Simulation summary

Pt$_{2}$PdGa intermetallic [Fmmm, #69]; r2SCAN; electronic density of states near the Fermi level (within about 0.2 eV) 0.558 states/eV per atom
Ge3 Sn1 [R3m, #160]; revTPSS; electronic density of states near the Fermi level (within about 0.2 eV) 0.058 states/eV per atom
Hf$_{5}$Al$_{2}$ intermetallic [C2/m, #12], at a pressure of 6 GPa; LDA; electronic density of states near the Fermi level (within about 0.2 eV) 0.896 states/eV per atom
Ta2Co [I4/mcm]; HSEsol; electronic density of states near the Fermi level (within about 0.2 eV) 0.636 states/eV per atom
LaMg$_{2}$Cu$_{2}$ intermetallic [I4/mmm, #139]; HSE06; electronic density of states near the Fermi level (within about 0.2 eV) 0.637 states/eV per atom
CoB [Pnma], -1.6% biaxial strain in the (001) plane; rev-vdW-DF2; electronic density of states near the Fermi level (within about 0.2 eV) 0.191 states/eV per atom; E$_{strained}$ − E$_{unstrained}$ 6.408 meV per atom; mean in-plane stress σ$_{∥}$ (positive = tensile) -8.525 GPa
AgTl2AsTe2 [I-4m2]; r²SCAN+SOC; electronic density of states near the Fermi level (within about 0.2 eV) 0.087 states/eV per atom
Hf2Ti2O [P4/mmm], +2% uniaxial strain along [110], other dimensions held; r2SCAN; electronic density of states near the Fermi level (within about 0.2 eV) 0.711 states/eV per atom; E$_{strained}$ − E$_{unstrained}$ 5.233 meV per atom; σ (uniaxial, tension positive) 5.112 GPa